Crystal  Symmetry  Theory  Result
CuP4O11  #2  r2SCAN  shortest P–O bond length 1.45 angstrom; shortest Cu–O bond length 1.94 angstrom
Sc2MnCo5B2  P4/mbm  r2SCAN  shortest Co–B bond length 2.06 angstrom; shortest Mn–Co bond length 2.51 angstrom; shortest Sc–B bond length 2.51 angstrom